Computed values

When CoRh2Se4 in C2/m (+5.4% shear strain between [001] and [010]) is calculated with r2SCAN meta-GGA, the calculated band gap is 0.00 eV.